Compound  Space group  Case  Functional  Remark  Result  observed
Pb₂SSe(1 1 0) slab  #123  12.0 Å film  DFT-PBEsol  -  valence band maximum below the vacuum level 4.4 eV  -
AuAgAl  R3m  (11-20) surface, 5.9 Å film  DFT-PBE  -  density of states N(E) averaged over approximately E_F ± 0.2 eV 0.305 states/eV per atom  -
MoTe₄Br  #2  sheet, 1 layer  PBE+D3(BJ)  -  conduction band minimum below the vacuum level 4.1 eV  -
RuRhCoAl₃  #38  neutral Al-site vacancy (next to 2 Co, 4 Rh and 2 Ru), 24-atom cell, from the pure elements  PET-MAD-S 1.6 (machine-learned potential)  -  E_f 3.9 eV  -
Cd₃S₂Te(11-20) slab  #164  4.0 Å film  DFT-PBE  -  theoretical direct band gap 2.121 eV  -
argutite (GeO₂)  -  (1 0 0)-oriented surface, 8.9 Å film  DFT (LDA)  -  valence band maximum below the vacuum level 8.5 eV  -
Cs2FI  P4/mbm  (100) surface, 17.4 Å film  DFT-PBEsol  -  theoretical direct band gap 2.572 eV  -
In5Al2P7  R3m  neutral O interstitial, 42-atom cell, from the pure elements  r2SCAN+D3(BJ)-ATM  doubtful: it includes the strain energy of another functional's geometry  E_f -2.5 eV  -
Fe(1 1 0) slab  #225  3.6 Å film  DFT (LDA)  doubtful: it includes the strain energy of another functional's geometry  surface energy 3.8 J/m^2  Fe (Im-3m): mean surface energy = 1.95 J/m² (in ultra high vacuum or helium)
Sc₂Ge₂S₅  #164  Br incorporated on the S sublattice (next to 3 Ge and 3 Sc), 1 in 20  MACE-MPA-0 (machine-learned potential)  doubtful: it includes the strain energy of another functional's geometry  substitutional energy 0.3 eV  -
Ti3SeS2  Cm  (010) surface, 9.8 Å film  DFT-PBEsol  -  vacuum work function 3.7 eV  -
α-WO₃  #129  -  DFT-r2SCAN  -  theoretical largest energy gap near the Fermi level 0.913 eV; theoretical energy gap between occupied and unoccupied states 0.913 eV  WO3 (monoclinic, P21/c): band gap = 2.8 eV
Si2N2O  Cmc21  (010) surface, 11.1 Å film  DFT-r2SCAN  -  theoretical direct band gap 3.812 eV  -
MnS₂  #205  neutral Mn-site vacancy, 24-atom cell  DFT-PBEsol  -  density of states N(E) averaged over approximately E_F ± 0.4 eV 0.610 states/eV per atom; spin polarization near the Fermi level -82.56 %; total spin moment m_s of the cell 8.999 μB; highest spin moment of any atom 1.438 μB  -
MgCd₂S₂Se(11-20) slab  #156  8.4 Å film  PBEsol+D3  -  theoretical direct band gap 2.084 eV  -
Föppl-structure LiO(11-20) slab  -  7.9 Å film  rSCAN  -  valence band maximum below the vacuum level 4.9 eV  -